Simulation summary

FeRhSi2 (space group P4/mmm)
functional: WC
total magnetic moment per atom: 0.2 Bohr magnetons per atom